Compound; System; Functional; Remark; Result
adsorbed TiI4 on alpha-cristobalite SiO2(101), 4.9 single SiOH/nm²; coverage 0.61 per nm², intact; ωB97M-V//r2SCAN+rVV10; the same calculation in r2SCAN+rVV10 missed its lab check; adsorption energy (negative if bound) -0.82 eV
trimethylgallium molecule adsorbed on the bare (111) surface of Cu2O; coverage 0.81 per nm², intact; HSE06-D3//r2SCAN+rVV10; "not checked against measurements; partly dissociated, with a bond stretched by over 18%; at best metastable, as a reacted form is lower in r2SCAN+rVV10"; adsorption energy (negative if bound) -1.95 eV
MeSO3H adsorbed on bare Cu(111); coverage 1.14 per nm², intact; r2SCAN+rVV10; this method missed its lab check; adsorption energy (negative if bound) -0.71 eV
MoO2Cl2 adsorbed on silicon (100)-(2×1) terminated with one Cl per dimer atom; coverage 0.85 per nm², intact; CCSD(T)-corrected RPA+rSE//r2SCAN+rVV10; "not checked against measurements; at best metastable, as a reacted form is lower in r2SCAN+rVV10"; adsorption energy (negative if bound) -0.33 eV
pyridine adsorbed on bare GaN(10-10); coverage 1.01 per nm², intact; r2SCAN+rVV10; not checked against measurements; adsorption energy (negative if bound) -1.69 eV
CH2 adsorbed on bare cubic TaN(100), distorted; coverage 0.65 per nm², intact; RPBE; "the same calculation in r2SCAN+rVV10 missed its lab check; the thin slab distorts; the surface is metastable, as it has a lower form"; adsorption energy (negative if bound) -3.76 eV
SiCl4 adsorbed on the β-Si3N4(0001) surface bearing 6.0 F and 6.0 NH groups per nm²; coverage 0.67 per nm², intact; HSE06-D3//r2SCAN+rVV10; not checked against measurements; adsorption energy (negative if bound) -0.46 eV
Ru(CH2CHCHCH2)(PhEt) adsorbed on Ru(0001) precovered with 1.3 PhEt per nm²; 1.59 nm² cell, PhEt: ethylbenzene; optB88-vdW//rev-vdW-DF2; the same calculation in rev-vdW-DF2 missed its lab check on clean surfaces; "adsorption energy (negative if bound) -2.65 eV; change in adsorption energy from the clean surface (positive if weaker) 0.61 eV"